DFT results

With rSCAN, we obtain for wolframite-type ScNbO4 (P2/c) (+1% biaxial strain in the (001) plane) a cell volume per atom of 11.9 Å³ per atom.